Calculated properties

When CaIn [Cmmm] is calculated with DFT (r2SCAN), the volume is 28 Å³ per atom.
When AsAu₂Ba₂Sn [P6̄m2] is calculated with DFT (r2SCAN), the formation energy is -0.9 eV per atom.
When Pt₄Rh [I4/m] is calculated with DFT (r2SCAN), the states at the Fermi level is 1.26 per eV per atom.
When ScCrF5 [P21/c] is calculated with r2SCAN+U, the site moments (Cr) is 3.06 μB.
We ran DFT (r2SCAN) on AlSe₃Y₄ [Pm3̄m] and found that its nearest neighbours (Y–Al) is 2.92 Å and its nearest neighbours (Y–Se) is 2.92 Å.
We ran DFT (r2SCAN) on H₄Ti₂Zr [Fd3̄m] and found that its reflectance (450 nm) is 46 %, its reflectance (550 nm) is 60 %, its reflectance (633 nm) is 69 % and its reflectance (650 nm) is 69 %.
We ran hybrid DFT (HSE06) on As₃Co₃NiS₅ [R3] and found that its sizes of the largest moments within atomic spheres (Co) is 0.81 μB, its sizes of the largest moments within atomic spheres (Ni) is 0.80 μB, its sizes of the largest moments within atomic spheres (As) is 0.13 μB and its sizes of the largest moments within atomic spheres (S) is 0.11 μB.
We ran DFT (r2SCAN) on H₆KMg₂Rb [P4/mmm] and found that its calculated band gap is 3.0 eV.